amorphous In-Zn mixed oxide with a molar In-to-Zn ratio of 1:3, Zn atom (bonded to 5 O; 3.91 Å from the defect) at an O vacancy with one H 4.1 Å away (charge -1; as H on metal; the missing O was bonded to 1 In and 3 Zn; the metals nearest to the vacant site are In at 1.4 Å, Zn at 1.8 Å, Zn at 2.1 Å, Zn at 2.7 Å and Zn at 3.3 Å) | LAK on r²SCAN geometries (remark: such values missed their lab check; a learned potential made the glass; it may ionize in a larger cell; metals trap two of the electrons, and in HSE06 such forms are almost never as stable as charge +1) | C_Q (e²qQ/h) of ⁶⁷Zn: 20.4 MHz
amorphous In-Ga-Zn oxide (In:Ga:Zn = 4:1:1), Zn atom (bonded to 5 O at 1.96 to 2.34 Å), defect-free, quenched sample 6 | r²SCAN with semicore states (remark: such values missed their lab check; a learned potential made the glass) | C_Q (e²qQ/h) of ⁶⁷Zn: -14.5 MHz
amorphous Ga-Zn oxide (Ga:Zn = 1:5), Zn atom (bonded to 4 O; 3.62 Å from the defect) at an O vacancy holding two H (charge +2; as one H on metal and a hydroxyl; the missing O was bonded to 4 Zn; nearest metals Zn at 1.9 Å, Zn at 1.9 Å, Zn at 2.3 Å, Zn at 2.9 Å and Zn at 3.1 Å) | DFT-r2SCAN (remark: such values missed their lab check; a learned potential made the glass) | C_Q (e²qQ/h) of ⁶⁷Zn: 15.2 MHz | EFG tensor asymmetry: 0.44
amorphous Ga-Zn oxide (Ga:Zn = 2:1), Zn atom (bonded to 4 O and 1 H; to 5 O without the defect; 1.92 Å from the defect) at an O vacancy holding one H (charge +1; as H on metal; the missing O was bonded to 2 Ga and 1 Zn; nearest metals Ga at 1.7 Å, Zn at 2.0 Å, Ga at 2.5 Å, Zn at 2.9 Å and Ga at 3.1 Å) | LAK on r²SCAN geometries (remark: such values missed their lab check; a learned potential made the glass; includes a lasting rearrangement of the glass) | C_Q (e²qQ/h) of ⁶⁷Zn: 22.3 MHz